scalar-relativistic PBE0 predicts that an isolated pair of neutral H and Kr atoms (lowest electronic state found, classical scattering by the repulsive part of the potential, by centre-of-mass energy) (remark: not checked against measurements) has a σ_MT(E = 100 eV) of 1.01 Å², a σ_MT(E = 300 eV) of 0.433 Å², a σ_MT(E = 1000 eV) of 0.146 Å² and a σ_MT(E = 3000 eV) of 0.0465 Å².
transition-state theory on r2SCAN+rVV10 gives the reaction [C4H9S]* + RuCp2 → C5H5* + [C4H9S]Ru(C5H5) (RuCp2 = bis(cyclopentadienyl)ruthenium) at a full inhibitor layer of butanethiol (bound by BuSH → C4H9S* + ½ H2; 5.6 per nm²), less one molecule per cell, on clean (100) surface of TiN (surface cell area 1.78 nm², p = 10 Pa) (remark: not checked against measurements; from a constrained structure, not a true saddle; the final products' energy is unknown; the reference layer relaxed to a lower form; with estimated vibrations) a log10 of net reaction events per site per second at 150 °C, disregarding competing reactions of -47.7, a log10 of net reaction events per site per second at 250 °C, disregarding competing reactions of -38.5 and a log10 of net reaction events per site per second at 350 °C, disregarding competing reactions of -32.2.
HSE06 ΔSCF on r2SCAN+rVV10 geometries predicts that a B atom (bonded to 3 Cl, and to N of the surface) of intact adsorbed BCl3 on (3NH2 + NH3)/AlN(0001) with one adsorbate on each top-layer Al (areal coverage of 1.00 per square nanometer) (remark: its lab check passed, but had no case like this; the slab has an unscreened polarization field; the slab's own field lowers the top's lines by roughly 0.55 eV against the substrate's) has a B 1s binding energy (referenced to the vacuum level of the adsorbate-free surface, calibrated to one measured line) of 196.45 eV.
PBE0-D3(BJ)//ωB97X-D3(BJ) gives the gas-phase dissociative ionization e⁻ + GeCl2Br → GeClBr + Cl⁺ + 2 e⁻ (remark: not checked against measurements) a thermochemical threshold at 0 K of 15.05 eV.
PBEsol on HSE06 geometries gives the Vac_Al defect in sapphire (Al2O3) (charge +1, spin 1, about C1 symmetry, nucleus: Al with 6 O at 1.84 to 1.96 Å, 1.91 Å from the atom with the most spin) (remark: the state is in doubt; the isotropic part lacks core polarization) a ²⁷Al Fermi contact coupling A_iso of -8.00 MHz and a ²⁷Al anisotropic hyperfine constant b (A∥ = a + 2b) of 0.49 MHz.
a collision-limit estimate on PBE0-D3(BJ) predicts that the gas-phase reaction MoCl5(NMe3) → MoCl5 + NMe3 (remark: not checked against measurements) has a log10(k∞,max/s⁻¹) at 200 °C of 9.5, a log10(k∞,max/s⁻¹) at 300 °C of 11.0 and a log10(k∞,max/s⁻¹) at 400 °C of 12.1.
r2SCAN+rVV10 predicts that the etch step (*N)2(*NH)GeF + HF(g) → (*N)2GeF2···*NH2 (HF adding across the Ge-N back bond (to *NH); Ge in place of the reacting Si atom) on (0001) surface of β-Si3N4 terminated by NH2 (6.0 nm⁻²) and NH (6.0 nm⁻²) (1.50 nm² supercell) has a Ge-F distance at the transition state (a bond that the reaction forms) of 2.42 Å, a N-H distance at the transition state (a bond that the reaction forms) of 1.06 Å and a fluorine–hydrogen separation in the transition state for the bond that breaks of 1.47 Å.
ωB97M-V//ωB97X-D3(BJ) predicts that F⁻ formation from gas-phase IrHF3⁻ by neutral loss of IrHF2 (remark: not checked against measurements) has a dissociation energy at 0 K of 3.27 eV.
r2SCAN+rVV10 on rescaled PBEsol geometries predicts that silicon as a solute on the (0001) face of Ru [P63/mmc] ((01-19) vicinal, no reconstruction, terraces averaging 10.5 Å in width separated by alternating A- and B-type steps, for the close-packed A-step with a square microfacet, coverage of one Si per 8.1 Å of step) (remark: not checked against measurements) has a terrace-to-step segregation energy (lowest-energy site on each, positive for enrichment at steps) of 0.41 eV, a change in step line energy upon Si segregation from the terrace to the step edge of -50 meV/Å, a base-10 logarithm of the occupation of the most favourable step site relative to the most favourable terrace site (dilute Boltzmann approximation, 25 °C) of 6.9, a base-10 logarithm of the occupation of the most favourable step site relative to the most favourable terrace site (dilute Boltzmann approximation, 200 °C) of 4.3 and a base-10 logarithm of the occupation of the most favourable step site relative to the most favourable terrace site (dilute Boltzmann approximation, 400 °C) of 3.0.
HSE06 on r2SCAN geometries gives a Zn atom (bonded to 4 O; 3.12 Å from the defect) at interstitial H (charge +1; as a hydroxyl; nearest metals Zn at 2.5 Å, In at 2.5 Å, In at 2.7 Å, In at 2.7 Å and In at 2.8 Å) in amorphous indium zinc oxide with an atomic In:Zn ratio of 1:2 (remark: such values missed their lab check; a learned potential made the glass) a ⁶⁷Zn quadrupolar coupling constant C_Q of 21.9 MHz.
r2SCAN+rVV10 predicts that the reaction Na-O + H2O → Na-OH + H-O of one molecule with one Na-O bond in glassy Na2Si2O5 (at a representative 2.33 Å Na–O bond, with the attacked Na coordinated by 5 O, and the leaving O by 1 Si and 3 Na at 94°, 101° and 113° to that bond) (remark: not checked against measurements; a learned potential made the glass; other bonds change too; the search is unsure in glasses with a metal) has an energy of the pre-reaction complex relative to the gas-phase molecule and the bare glass of -0.89 eV.
rev-vdW-DF2 predicts that atomic O on the Si-terminated MnP-type RhSi(011) surface (axes b < a < c, 1.3 O atoms/nm², most stable site) (remark: this method missed its lab check on pure metals) has an adsorption energy of O relative to H2O(g) − H2(g) (negative = exothermic) of 0.11 eV.
PBEsol (partly with r2SCAN force constants) + T-matrix and Boltzmann transport gives P on O's site in monoclinic HfO2 [P21/c] (threefold O site, charge +5, P relaxed off the site, like an interstitial beside a vacancy, no free-carrier scattering, 1e20 defects/cm³, averaged over directions) (remark: the same calculation in r2SCAN missed its lab check on dopants that give free carriers; the defect's scattering is probably a little low; the host's anharmonic force constants fit less well than usual) a phonon thermal conductivity degradation (T = 300 K) of 34 % and a thermal resistivity increment ΔW (300 K) of 39 m K/kW.
r2SCAN-D4/SMD//B3LYP-D4 predicts that the aqueous cleavage of the Ti-N bond of Ti(OOH)(OH)2-NHTi(OH)3 (a cluster model of titanium nitride in peroxide) by H2O2 (keeping its O-O bond) (microsolvated by 3 additional H2O, etchant at 1 M, associative route (new group binds the metal first), not the lowest identified) (remark: this method missed its lab check; the metal has fewer neighbors than in many solids, so may react far more easily than its film; the metal may hold too few waters; ωB97M-V's barriers on metals are below measured ones; forms with a further bridge, which can be much lower, were left out) has a Gibbs free energy barrier at 25 °C (largest rise from the reactants or any preceding minimum) of 39.1 kJ mol⁻¹.
transition-state theory on rev-vdW-DF2//r2SCAN+rVV10 gives the reaction Ru(tmm)(CO)3 → Ru(tmm)(CO)2* + CO (Ru(tmm)(CO)3 = tricarbonyl(trimethylenemethane)ruthenium) at a full inhibitor layer of pyridine (bound by pyridine + H* → C5H6N*; 1.4 per nm²) on non-crystalline TiO2 with 4.1 surface OH groups per square nanometer (surface cell area 1.46 nm², p = 10 Pa) (remark: not checked against measurements; an unconfirmed saddle; one patch of a glass that a learned potential made; the reference layer relaxed to a lower form; with estimated vibrations) an Arrhenius activation energy of the surface reaction starting from the adsorbed state at 250 °C of 1.69 eV, a log10 of the rate constant from the adsorbed state in s⁻¹ at 250 °C of -3.6, a lg(k_rev/s⁻¹), T = 250 °C of 7.3 and a log10 of the reaction probability at 250 °C of -16.4.
r2SCAN+rVV10 predicts that a bilayer of α-In2Se3 (fourfold side up) on α-In2Se3 (fourfold side down) midway between AbBcA BaCcB and AbBcA CbAaC stacking (sites lettered from the bottom, anions in capitals, in an applied vertical field D/ε0, positive upward, atoms held fixed) (remark: not checked against measurements) has an energy relative to AbBcA BaCcB stacking at -2 V/nm of 21.57 meV per unit cell, an energy relative to AbBcA BaCcB stacking at -1 V/nm of 21.76 meV per unit cell, an energy relative to AbBcA BaCcB stacking at -0.4 V/nm of 21.85 meV per unit cell, an energy relative to AbBcA BaCcB stacking at 0 V/nm of 21.91 meV per unit cell, an energy relative to AbBcA BaCcB stacking at 0.4 V/nm of 21.96 meV per unit cell and an energy relative to AbBcA BaCcB stacking at 1 V/nm of 22.03 meV per unit cell.
PW6B95-D3(BJ)//ωB97X-D3(BJ) gives IrF6 + HN(CH3)2 → Ir(N(CH3)2)F5 + HF (protonolysis, gas phase) (remark: the same calculation in ωB97M-V missed its lab check on activation energies; spin-contaminated; strong spin-orbit coupling is left out) a ΔH‡ (298 K, doublet path, vs. separated reactants) of 8.1 kJ mol⁻¹.
HSE06 on r2SCAN geometries gives an O atom (bonded to 4 In; 3.36 Å from the defect) at an O vacancy holding one H (charge +1; as H on metal; the missing O was bonded to 3 In and 1 Ga; nearest metals In at 2.2 Å, In at 2.2 Å, In at 2.3 Å, Ga at 2.4 Å and In at 3.1 Å) in amorphous InGaZnO_x (In/Ga/Zn molar ratio 4/1/1) (remark: such values missed their lab check; a learned potential made the glass) a nuclear quadrupole coupling constant C_Q of ¹⁷O of 3.55 MHz.
HSE06 gives a B_Si-Vac_O pair in alpha-quartz SiO2 [P3221] (net spin moment: 1 μB for charge 0, 0 μB for charge -1) (remark: the pair isn't bound at some charges; one vibration describes it poorly; such values missed their lab check) a Huang-Rhys parameter for charge state 0, from the relaxed geometry of charge state -1 of 120, an effective vibrational energy ħΩ of the charge 0 state along the 0/-1 configuration coordinate of 22 meV, a Huang-Rhys parameter for charge state -1, from the relaxed geometry of charge state 0 of 50, an effective vibrational energy ħΩ of the charge -1 state along the 0/-1 configuration coordinate of 31 meV, a full width at half maximum of the emission band at 0 K for electron capture at charge 0 of 0.52 eV and a luminescence band width at 0 K for capture of a hole by the defect with charge -1 of 0.65 eV.
r2SCAN gives a Ga atom (bonded to 4 O; 3.61 Å from the defect) at an O vacancy (charge +2; the missing O was bonded to 2 In and 1 Ga; nearest metals Ga at 2.0 Å, In at 2.0 Å, In at 2.9 Å, In at 3.4 Å and Ga at 3.5 Å) in amorphous In-Ga-Zn oxide (In:Ga:Zn = 1:2:1) (remark: such values missed their lab check; a learned potential made the glass; includes a lasting rearrangement of the glass) a NQCC C_Q for Ga-71 of 16.7 MHz and an EFG tensor asymmetry of 0.48.
PBEsol + Boltzmann transport with a constant relaxation time gives L12 Al3Sc [Pm-3m] (r2SCAN-relaxed structure) (remark: the same calculation in r2SCAN missed its lab check on Hall coefficients for a constant mean free path) a 295 K ordinary Hall coeff. (low field, − for electrons, + for holes) of -2.68 ×10⁻¹⁰ m³/C.
r2SCAN predicts that an As_Ge-P_Ge pair in α-Ge (at the measured lattice, charge 0, atom: Ge with 1 P at 2.33 Å and 3 Ge at 2.44 to 2.46 Å, 2.3 Å from the defect) has a net Bader charge on Ge in the ground state of 0.18 e and a change in Ge Bader charge relative to the perfect crystal of 0.18 e.
r2SCAN+rVV10 predicts that a C atom (bonded to 3 H and Si; one of 2 alike) of intact adsorbed SiMe2Cl2 on bare RuAl (110) substrate (areal coverage of 1.00 per square nanometer) (remark: at best metastable, as a reacted form is lower) has an interatomic distance between bonded C and H atoms of 1.09 Å, an interatomic distance between bonded C and Si atoms of 1.84 Å and a height along the surface normal, measured from the adsorbate-free slab's topmost heavy atom of 3.7 Å.
harmonic transition-state theory on RPBE//rev-vdW-DF2 gives AlFI3* dissociation to AlFI2* + I* on the RhAl(110) surface exposing both Al and Rh (remark: a bond is so stretched that an adsorbate may be little more than its pieces; the barrier may be too low, as DFT didn't follow the whole path) a common logarithm of the rate constant of the back reaction in s⁻¹ per site, at 300 °C and unit coverages of 6.9.
HSE06 + Boltzmann transport with a constant mean free path gives nisbite (NiSb2) (DFT-r2SCAN optimised structure, c_0 < a_0 < b_0) (remark: not checked against measurements) an orbital MR (B ⊥ I, Bλ = 100 T nm, three-axis average) of 1.3 %, an orbital MR (B ⊥ I, Bλ = 1000 T nm, three-axis average) of 41 %, an orbital Δρ/ρ (B ∥ I, three-axis average, Bℓ = 100 T nm) of 0.61 % and an orbital Δρ/ρ (B ∥ I, three-axis average, Bℓ = 1000 T nm) of 15 %.
HSE06 predicts that interstitial H near the interface of Si3N4 on the polar faces of GaN (5.4 Å into the GaN from interface 2, the N face, (000-1), of GaN against Si3N4, bonded to 1 Ga + 1 N at charge +1, bonded to 3 Ga at charge -1, Fermi level at the VBM of GaN, against H2 molecules) (remark: one site in one model; not checked against measurements) has a defect formation energy in charge state +1 of -0.64 eV and a defect formation energy in charge state -1 of 4.83 eV.
PBE0-D3(BJ) predicts that the gas-phase reaction SbH2(NHMe) → SbH2 + NHMe (remark: not checked against measurements) has a BDE at 298 K of 220.2 kJ mol⁻¹ and a ΔS of reaction at T = 298 K and p = 1 bar of 163 J/(mol K).
PBEsol ΔSCF on HSE06 geometries gives an N atom (bonded to 3 Si at 1.70 to 1.79 Å; 3.4 Å from the defect's centre; 3.7 Å into the amorphous Si3N4 from the interface) at a Si dangling bond (backed by two N and one O) (charge 0; spin moment 1 μB; 0.7 Å into the amorphous Si3N4 from the interface) in a stack of layer of SiO2 on top of Si3N4 (remark: atoms' shifts narrowly missed their lab check; one small model of the interface; the mean of any spin-split line) a N 1s core-level shift (CLS) referenced to the same atom in the defect-free cell of 0.00 eV.
LDA predicts that Pca2₁ ZrO2 with 6.25% Ge on the cation sites (-3% biaxial strain relative to the polar phase's (001) plane, lowest-energy orientation for this phase, one Zr30Ge2O64 SQS cell) (remark: not checked against measurements) has an energy relative to the polar orthorhombic Pca2_1 film of -55.5 meV per formula unit.
optB88-vdW//r2SCAN+rVV10 gives the reaction C5H7O2* + H2O → Hacac + OH* at a full inhibitor layer of acetylacetone (enol) (bound by Hacac → C5H7O2* + ½ H2; 3.3 per nm²) on clean Mo(110) (1.54 nm² surface unit cell) (remark: r2SCAN+rVV10 missed its lab check on layers' densities and losses; a higher saddle may lie on the way; includes a rearrangement of the surface; the reference surface relaxed to a lower form) an energy barrier with respect to the adsorbed state of 0.73 eV.
ωB97M-V//ωB97X-D3(BJ) predicts that the gas-phase dissociation TeH(SMe)⁺ → Te(SMe) + H⁺ (remark: not checked against measurements) has a dissociation energy at 0 K of 7.89 eV.
transition-state theory on r2SCAN+rVV10 predicts that tetrakis(ethylmethylamido)hafnium adsorbed on a full inhibitor layer of pyridine (bound by pyridine → C5H4N* + ½ H2; 4.7 per nm²), less one molecule per cell, on bare W(110) (1.48 nm² cell) (remark: not checked against measurements; with estimated vibrations) has an activation energy of non-dissociative desorption at 250 °C (Arrhenius) of 1.03 eV, a log10 of the frequency factor for molecular desorption in s⁻¹ at 250 °C of 20.4, a log10[k_des,mol (s⁻¹)] at 150 °C of 8.2, a log10[k_des,mol (s⁻¹)] at 250 °C of 10.5 and a log10[k_des,mol (s⁻¹)] at 350 °C of 12.1.